Computed values

| Crystal | Symmetry | Case | Theory | Remark | Result |
|---|---|---|---|---|---|
| MgCdBr$_{2}$I$_{2}$ | Pmm2, orthorhombic | Se at the I position (Se$_\text{I}$) (next to 2 Cd), 1 in 8 | DFT (LDA) | doubtful: the moment doesn't fit the electron count, so bands are partly filled on this k-mesh | M$_{tot}$ per cell 0.716 Bohr magnetons; max. atomic spin moment m$_{s}$ 0.591 Bohr magnetons |
| SnSiO$_{4}$ (100) | P$\bar{4}$2$_{1}$m, tetragonal | 6.7 Å film | DFT-PBEsol | - | surface formation energy 1.08 J/m² |